We ran vdW-DF-C09 on tetragonal RuPt (P4/mmm) (+1.12% [001]/[100] shear strain) and found that its electronic density of states near the Fermi level (within about 0.2 eV) is 1.365 states/eV per atom, its average v$_{F}$ is 4.763 10⁵ m/s, its strain-induced change in total energy is 1.248 meV atom⁻¹ and its shear stress component is 2.433 GPa.
We ran HSEsol on rhombohedral Sr$_{2}$Cu$_{2}$Al (R$\bar{3}$m) (+2.4% biaxial strain parallel to (0001), zero out-of-plane strain) and found that its electronic density of states near the Fermi level (within about 0.2 eV) is 0.517 states/eV per atom.
We ran MS0 on VSn2S3Te2Se (Cm) (on the lattice of TaSn2S3Te2Se) (remark: doubtful) and found that its electronic density of states near the Fermi level (within about 0.2 eV) is 0.345 states/eV per atom.
We ran revTPSS on Bi2RuAlO6 (R-3) (+0.5% biaxial strain in the (0001) plane) and found that its electronic density of states near the Fermi level (within about 0.2 eV) is 0.423 states/eV per atom, its spin polarization P close to the Fermi level is -95.95 % and its largest atomic spin magnetic moment is 0.723 μ_B.
When tetragonal Ca$_{2}$PtNi$_{3}$P$_{4}$ (P$\bar{4}$m2) is calculated with HSE06, the electronic density of states near the Fermi level (within about 0.2 eV) is 0.405 states/eV per atom.
When NbMo2S3Se3 (P3m1) (-1% uniaxial strain along [1-100]) is calculated with r2SCAN+D3(BJ), the electronic density of states near the Fermi level (within about 0.2 eV) is 0.301 states/eV per atom, the strain-induced change in total energy is 1.128 meV atom⁻¹ and the σ$_{uniaxial}$ (tensile > 0) is -1.790 GPa.
When orthorhombic Zr$_{3}$C$_{2}$N (Immm) (using the Ti$_{3}$C$_{2}$N cell parameters) is calculated with OFR2, the electronic density of states near the Fermi level (within about 0.2 eV) is 0.189 states/eV per atom.
When beryllium silver tin selenide (BeAg₂SnSe₄) (I-42m, No. 121) ((001)-plane biaxial strain: +2%) is calculated with LDA, the electronic density of states near the Fermi level (within about 0.2 eV) is 0.138 states/eV per atom.
We ran HSE06 on trigonal ZrPt$_{2}$Se$_{4}$Te$_{2}$ (P3m1) and found that its electronic density of states near the Fermi level (within about 0.2 eV) is 0.105 states/eV per atom.
When tetragonal CaCu$_{6}$Ga$_{2}$ (P4/mmm) (using the CaCu$_{6}$Si$_{2}$ cell parameters) is calculated with PBEsol, the electronic density of states near the Fermi level (within about 0.2 eV) is 0.350 states/eV per atom.
We ran MS0 on orthorhombic RhAu$_{4}$ (Immm) and found that its electronic density of states near the Fermi level (within about 0.2 eV) is 0.789 states/eV per atom.
When monoclinic Ag$_{2}$CuIn$_{2}$ (C2/m) (+3% (010) biaxial strain) is calculated with LAK, the electronic density of states near the Fermi level (within about 0.2 eV) is 0.285 states/eV per atom.
We ran PBEsol+D3(BJ)-ATM on hexagonal UCuGa (P6$_{3}$/mmc) and found that its electronic density of states near the Fermi level (within about 0.2 eV) is 1.267 states/eV per atom, its spin polarization P close to the Fermi level is 43.55 % and its largest atomic spin magnetic moment is 1.875 μ_B.
When tetragonal Ti$_{2}$WFe$_{3}$ (P4/mmm) is calculated with LDA, the electronic density of states near the Fermi level (within about 0.2 eV) is 0.817 states/eV per atom, the spin polarization P close to the Fermi level is 59.09 % and the largest atomic spin magnetic moment is 0.930 μ_B.
We ran rVV10 on tetragonal Cu$_{4}$Si (I4/m) (uniaxial [110] strain of +0.5%) and found that its electronic density of states near the Fermi level (within about 0.2 eV) is 0.255 states/eV per atom.
When tetragonal Ti$_{2}$CrRh (P4/mmm) is calculated with r2SCAN+SOC, the electronic density of states near the Fermi level (within about 0.2 eV) is 0.750 states/eV per atom.
When tetragonal CaCoSb$_{2}$ (P4/nmm) (at a pressure of 6 GPa) is calculated with HSE06, the electronic density of states near the Fermi level (within about 0.2 eV) is 0.246 states/eV per atom, the spin polarization P close to the Fermi level is 30.80 % and the largest atomic spin magnetic moment is 1.762 μ_B.
We ran HSE06 on Ca2MgAg4Ga3 (P-4m2) and found that its electronic density of states near the Fermi level (within about 0.2 eV) is 0.378 states/eV per atom.
When tetragonal Ru$_{2}$Al$_{3}$ (I4/mmm) (+1.5% uniaxial deformation along [100], cell otherwise fixed) is calculated with WC (remark: doubtful: the average over energy may be far from the value at the Fermi level itself, and can even change the other way), the electronic density of states near the Fermi level (within about 0.2 eV) is 0.260 states/eV per atom.
When tetragonal Ca$_{2}$Cu$_{5}$Al$_{2}$ (P4/mmm) is calculated with PBEsol (remark: doubtful), the electronic density of states near the Fermi level (within about 0.2 eV) is 0.492 states/eV per atom.
When cubic PbTi$_{2}$RuO$_{6}$ (Fm$\bar{3}$m) (at a pressure of 8 GPa) is calculated with SCAN (remark: doubtful: a missing or small moment may come from starting with too little spin, or none), the electronic density of states near the Fermi level (within about 0.2 eV) is 0.581 states/eV per atom and the largest atomic spin magnetic moment is 0.001 μ_B.
When rhombohedral Cu$_{2}$Al$_{5}$ (R$\bar{3}$m) is calculated with PBEsol, the electronic density of states near the Fermi level (within about 0.2 eV) is 0.339 states/eV per atom.
We ran OFR2 on bcc iron (Im$\bar{3}$m) (+3% biaxial strain parallel to (110), zero out-of-plane strain) and found that its electronic density of states near the Fermi level (within about 0.2 eV) is 0.986 states/eV per atom, its average v$_{F}$ is 3.765 10⁵ m/s, its spin polarization P close to the Fermi level is 34.18 %, its largest atomic spin magnetic moment is 2.279 μ_B, its strain-induced change in total energy is 23.93 meV atom⁻¹ and its mean biaxial stress (tension positive) is 12.07 GPa. Experiment gives unstrained Fe (bcc, Im-3m) an ordered moment of 2.2 μB (for Fe, 0 K, neutron diffraction).
We ran PBEsol on 1T-zirconium ditelluride (P$\bar{3}$m1) (uniaxial [11$\bar{2}$0] strain of -2%) and found that its electronic density of states near the Fermi level (within about 0.2 eV) is 0.337 states/eV per atom and its average v$_{F}$ is 4.657 10⁵ m/s.